{"compound": "AsCl⁻ + F dissociation channel of electron attachment to an isolated AsFCl molecule", "method": "B2GP-PLYP-D3(BJ)//ωB97X-D3(BJ)", "remark": "not checked against measurements", "0 K thermochemical limit for the reaction [eV]": 3.09}
{"compound": "a Ge dangling bond (backed by three Ge) with added F near the interface of Al2O3 on Ge(001)", "system": "0.3 Å into the Ge from interface 1, the upper (001) face of Ge against Al2O3", "method": "HISS", "remark": "one site in one model; shallow levels aren't counted; a lower structure may be missing; the passivant also bonds to other atoms; includes a wider rearrangement of the stack", "q for all EF within the Ge band gap [e]": 0.00}
{"compound": "reaction PhEt* + O* → cyclo[C(CHCH3)CHCHCHCHCH]* + OH* on Ru(10-11)", "system": "PhEt: ethylbenzene", "method": "optB88-vdW//rev-vdW-DF2", "remark": "not checked against measurements", "ΔE_rxn (species adsorbed separately) [eV]": -0.08}
{"compound": "rhombohedral AlF3", "system": "C-for-Al substitution", "method": "DD-RSH-CAM", "remark": "the host's gap may be too wide; this method missed its lab check", "(2−/−) charge transition level above the VBM [eV]": 11.77, "(2−/−) charge transition level below the CBM [eV]": 3.75, "(3−/2−) charge transition level above the VBM [eV]": 12.56, "(3−/2−) charge transition level below the CBM [eV]": 2.95}
{"compound": "the gas-phase dissociative electron attachment e⁻ + SeHF → SeF + H⁻", "method": "CCSD(T)//ωB97X-D3(BJ)", "remark": "not checked against measurements", "0 K thermochemical limit for the reaction [eV]": 2.35}
{"compound": "perovskite CaTiO3 with 4 Y for Ca and 4 Al for Ti in 8 formula units", "system": "one quasi-random cell, stress-free, space group P1, pseudocubic axes a ≤ b ≤ c", "method": "DFT-PBEsol", "remark": "not checked against measurements; the perovskite cell's tilts and polarity may come from its cation order; includes local shifts around the defects", "average a-axis polar displacement of titanium atoms [angstrom]": 0.012, "mean polar off-centring of titanium along the b axis [angstrom]": 0.017, "site-averaged Ti polar displacement δc [angstrom]": 0.011}
{"compound": "amorphous SiO2 with 4.1 OH per nm²", "system": "reaction O-[C4H12NSi]* + MoF6 → O-MoF5* + [C4H12NSi]F at a full inhibitor layer of bis(dimethylamino)dimethylsilane (bound by SiMe2(NMe2)2 + H* → SiC4H12N* + C2H7N; 2.1 per nm²), 1.45 nm² cell", "method": "r²SCAN+rVV10", "remark": "not checked against measurements; one patch of a glass that a learned potential made; the slab has a lower form", "ΔE‡ relative to the separated reactants [eV]": 1.19, "barrier height measured from the adsorbed state [eV]": 1.83, "energy change of reaction from isolated reactants to adsorbed products [eV]": -0.06}
{"compound": "gas-phase reaction NHI2 → NHI + I", "method": "r²SCAN-D4//PBE0-D3(BJ)", "remark": "not checked against measurements", "bond dissociation energy at 298 K (as an enthalpy) [kJ/mol]": 117.3}
{"compound": "HfSi", "space_group": "Pnma", "system": "(111) surface plane, outer planes as cut: Hf/Hf/Si/Hf at depths of 0.0/0.3/0.6/0.7 Å, axes: 6.9 × 3.8 × 5.2 Å", "method": "rev-vdW-DF2", "remark": "not checked against measurements", "surface formation energy (at mid-range chemical potentials) [J/m^2]": 2.7, "surface formation energy (Si-poor limit) [J/m^2]": 2.6, "surface formation energy (Si-rich limit) [J/m^2]": 2.9}
{"compound": "amorphous-phase AlOF", "system": "ligand transfer F* + Al(CH3)3 → CH3* + AlF(CH3)2, which hands CH3 to a top Al atom (originally bonded to 4 F and 2 O), in-plane supercell area: 1.39 nm2", "method": "rev-vdW-DF2//r²SCAN+rVV10", "remark": "not checked against measurements; one site of one small amorphous model; the starting site has a lower form", "adsorption energy of the reactant in the initial state, negative when bound [eV]": -1.28, "net reaction energy including product desorption, relative to the separated reactants [eV]": 0.19}
{"compound": "substitutional Sn at a lattice site 4.5 Å below the stepped Rh(211) surface", "method": "r²SCAN+rVV10 on rescaled rev-vdW-DF2 geometries", "remark": "the same calculation in rev-vdW-DF2 missed its lab check on pure metals; the slab may have a lower magnetic state", "formation energy of substitutional Sn on the Rh site (relative to bulk solid α-Sn and Rh) [eV]": -0.49}
{"compound": "t-HfO2 (101) slab in vacuum (P42/nmc, 2 cation layers)", "system": "indexed with a = 3.6 Å, b = 3.6 Å, c = 5.2 Å, 4 × (O → 2 F) per 45 Å² surface cell on each side", "method": "r²SCAN+rVV10", "remark": "not checked against measurements; the film left that phase as it relaxed, and what it became depends on the search; the phase may yet survive in DFT", "ECoN in cation layer 1 from the surface (mean of both sides)": 6.0}
{"compound": "In-for-Se substitution in a freestanding monolayer of InSe", "method": "dielectric-dependent range-separated hybrid r²SCAN", "remark": "such values missed their lab check", "(−/0) charge transition level above the VBM [eV]": 2.28, "(−/0) charge transition level below the CBM [eV]": 0.90, "ε(0/-1) − E_vac [eV]": -4.66}
{"compound": "gas-phase reaction AlMe3 + NH3 → AlMe2(NH2) + CH4", "method": "transition-state theory on ωB97M-V//PBE0-D3(BJ)", "remark": "not checked against measurements; the barrier from the reactants' complex may be much higher", "log10 of the pseudo-first-order rate constant in s⁻¹ at 100 Pa of co-reactant and 200 °C": 0.0, "log10 of the pseudo-first-order rate constant in s⁻¹ at 100 Pa of co-reactant and 300 °C": 0.5, "log10 of the pseudo-first-order rate constant in s⁻¹ at 100 Pa of co-reactant and 400 °C": 0.9}
{"compound": "gas-phase dissociation TeMe(NCO)⁻ → TeMe + NCO⁻", "method": "ωB97M-V//ωB97X-D3(BJ)", "remark": "not checked against measurements", "D(0 K) [eV]": 0.44}
{"compound": "amorphous InGaZnO4 cooled from the melt at 270 K/ps", "system": "O atom (bonded to 1 In, 1 Ga and 1 Zn at 1.83 to 2.07 Å) (the higher in coupling of 2 such), defect-free, melt-quenched sample 1", "method": "DFT-r2SCAN", "remark": "such values missed their lab check; a learned potential made the glass; the sign means little, as η is near 1", "¹⁷O C_Q [MHz]": 4.88, "EFG tensor asymmetry": 0.93}